Simulation summary

At the MACE-MPA-0 (machine-learned potential) level, C1 Hf2 N3 Zr2 (#156) (under biaxial strain of +1.5% in the (0001) plane) shows a volume of 12.5 A^3/atom.
According to HSE12, AgCu2In5 (Cm) (-1.6% biaxial strain in the (001) plane) has a volume of 20.6 A^3/atom.